DFT results

Within PBEsol, PbCdSe2 in P-4m2, tetragonal is found to have a reciprocal of the direction-averaged inverse hole effective mass of 0.635 mₑ.